{"formula": "wurtzite zinc(II) oxide", "sg": "P6₃mc", "case": "Os_Zn center, charge +3, spin 1/2, about Cs symmetry, nucleus: Zn with 3 O at 1.89 to 1.97 Å, 3.11 Å from the atom with the most spin", "xc": "DD-PBE0 on HSE06 geometries", "remark": "the isotropic part lacks core polarization", "isotropic ⁶⁷Zn hyperfine coupling a [MHz]": 13.4, "axial ⁶⁷Zn hyperfine coupling b (A∥ = a + 2b) [MHz]": 0.57}